r2SCAN+rVV10 gives Na3SbS3 (space group P213) a density of 3.01 g/cm³, an energy above competing phases of -36 meV/atom and a cohesive energy of 3.25 eV/atom.
rev-vdW-DF2 predicts that Si2Te (space group Cmcm) has a density of 3.94 g/cm³, an energy above competing phases of 45 meV/atom and a states at Fermi level of 0.17 per eV per atom.
r2SCAN gives DyRuB2 (space group Pnma) a density of 9.58 g/cm³, an energy above competing phases of -3 meV/atom and a states at Fermi level of 0.63 per eV per atom.
r2SCAN predicts that AlB<sub>6</sub>O<sub>18</sub>Sr<sub>6</sub>Y (space group R-3) has a density of 4.25 g/cm³, an energy above competing phases of -20 meV/atom and a cohesive energy of 6.49 eV/atom.
r2SCAN gives As<sub>2</sub>BiPd<sub>7</sub> (space group I4/mmm) a density of 10.78 g/cm³, an energy above competing phases of 21 meV/atom, a cohesive energy of 4.01 eV/atom and a states at Fermi level of 0.51 per eV per atom.
r2SCAN gives CdK<sub>2</sub>O<sub>4</sub>Si (space group Pca2<sub>1</sub>) a density of 3.73 g/cm³, an energy above competing phases of 1 meV/atom and a cohesive energy of 4.57 eV/atom.
r2SCAN predicts that Au<sub>3</sub>Ba<sub>2</sub> (space group Cmcm) has a density of 9.31 g/cm³, an energy above competing phases of 5 meV/atom, a cohesive energy of 3.67 eV/atom and a states at Fermi level of 0.53 per eV per atom.
r2SCAN+rVV10 gives Cr<sub>2</sub>Te<sub>4</sub>Tl (space group R-3m) a density of 7.16 g/cm³, an energy above competing phases of 12 meV/atom, a cohesive energy of 3.24 eV/atom and a states at Fermi level of 0.30 per eV per atom.
r2SCAN predicts that LuOPZn (space group R-3m) has a density of 7.54 g/cm³, an energy above competing phases of -9 meV/atom and a cohesive energy of 5.01 eV/atom.
In experiments on ReTe2 (orthorhombic, Pbca), the density is 9.712 g/cm³ (calculated from lattice constants). r2SCAN+rVV10 gives ReTe<sub>2</sub> (space group P-1) a density of 9.40 g/cm³, an energy above competing phases of 60 meV/atom and a cohesive energy of 4.44 eV/atom.
Experiment gives Ge3N4 (phase not stated) a density of 5.24 g/cm³ (298 K). r2SCAN+rVV10 gives phenacite-type Ge<sub>3</sub>N<sub>4</sub> a density of 5.30 g/cm³, an energy above competing phases of -199 meV/atom and a cohesive energy of 4.71 eV/atom.
Measurements on O4Sc2Sr (Pnma) find a density of 4.59 g/cm³. r2SCAN gives O<sub>4</sub>Sc<sub>2</sub>Sr (space group Cmcm) a density of 4.56 g/cm³, an energy above competing phases of 32 meV/atom and a cohesive energy of 6.65 eV/atom.